[hybrid DFT (HSE06)] monoclinic HfO2 [P21/c, #14], Sr substitutional on Hf paired with a missing O atom, charge +1, spin 1/2, on the O site with 3 Hf at a mean 2.08 Å, about C1 symmetry, nucleus: Sr with 7 O at 2.29 to 3.08 Å, part of the defect, 2.34 Å from the atom with the most spin (remark: this charge is never the stable one; the isotropic part lacks core polarization): ⁸⁷Sr hyperfine principal value A1 (ordered by increasing magnitude) = -4.72 MHz, strontium-87 hyperfine tensor eigenvalue with the middle absolute value = -4.91 MHz, strontium-87 hyperfine tensor eigenvalue with the largest absolute value = -17.1 MHz